r2SCAN run on VCa2O3 (#71), neutral missing Ca atom (Va_{Ca}), supercell size: 36 atoms, reference: pure elements finished: E_form = 3.18 eV
HSE06 run on SnIr2U2 (#127), neutral missing Sn atom (V_{Sn}), supercell size: 30 atoms, reference: pure elements (remark: doubtful: it includes the strain energy of another functional's geometry) finished: E_form = 2.83 eV
DD-r2SCANH run on CaNa2GeCl6 (#146), I atom occupying a Cl lattice site (I_{Cl}) (site 1 of 2), substitution level 1/24 finished: calculated largest eigenvalue gap in the neighborhood of the Fermi level = 6.147 eV, calculated electronic gap between occupied and empty levels = 6.147 eV
PBEsol run on In5P2AsSb2(1 0 0) (#44), 6.5 Å thick finished: surface energy σ = 0.56 J/m2
PBEsol run on Zn4AgNi(1 0 0) (#12), 8.6 Å thick finished: surface energy σ = 1.05 J/m2
r2SCAN+rVV10 run on LiNbSO (C2/m) (remark: doubtful: the cells may differ in a second way, such as a distortion that only some of them made, so their differences needn't come from the stated change) finished: calculated electronic band gap = 0.74 eV
r2SCAN run on CuMgSb(10-10) (#186), 15.0 Å thick finished: vacuum work function = 4.42 eV
HSE06 run on TiMnAgS4 (#74), Pt atom occupying an Ag lattice site (Pt_{Ag}), substitution level 1/4 (remark: doubtful: it includes the strain energy of another functional's geometry) finished: ΔE_sub = 0.85 eV
SG4 run on Sr2NF, (001) film, about 13 Å thick finished: conduction band minimum below the vacuum level = 1.29 eV
HSE06+D3(BJ) run on VSn3S6Se2 (P2/m) finished: near-Fermi-level density of states (DOS, window half-width ≈ 0.4 eV) = 0.102 states/eV per atom, spin polarization near E_F = 32.56 %, max. atomic spin moment m_s = 1.175 Bohr magnetons
r2SCAN+SOC run on Sn2In2Mg5(0 0 1) (#12), 12.4 Å thick (remark: doubtful: it includes the strain energy of another functional's geometry) finished: surface energy σ = 0.60 J/m2
HSE06 run on MgTi2O4 (I41/amd) finished: near-Fermi-level density of states (DOS, window half-width ≈ 0.4 eV) = 0.313 states/eV per atom
HSE06 run on vanadium (V) (#229), substitutional Na dopant (Na_{V}), substitution level 1/32 finished: near-Fermi-level density of states (DOS, window half-width ≈ 0.4 eV) = 1.122 states/eV per atom
optB88-vdW run on Li5NBr2(0 1 0) (#71), 9.0 Å thick (remark: doubtful: it includes the strain energy of another functional's geometry) finished: surface energy σ = 0.54 J/m2
PBEsol run on Sr4YTe5 (I4/m), (110) surface, 21.7 Å film finished: near-Fermi-level density of states (DOS, window half-width ≈ 0.2 eV) = 0.315 states/eV per atom
PBEsol run on FeB-type CuY, neutral Cu self-interstitial (Cu_{i}), 32-atom supercell finished: near-Fermi-level density of states (DOS, window half-width ≈ 0.4 eV) = 0.785 states/eV per atom